Computed values

compound	system	method	e²qQ/h for ²³Na [MHz]	η_EFG	net spin within the atom's Voronoi cell [electrons]	Ns↑ − Ns↓ in the atom's PAW sphere [electrons]	l = 1 component of the spin population in the atom's PAW sphere [electrons]
wurtzite AlN	Na substitutional on Al (NaAl), charge -1, spin 1/2, about Cs symmetry, nucleus: Na with 4 N at 2.17 to 2.22 Å, part of the defect, 2.22 Å from the atom with the most spin	hybrid DFT (HSE06)	6.27	0.31	0.028	-0.001	0.011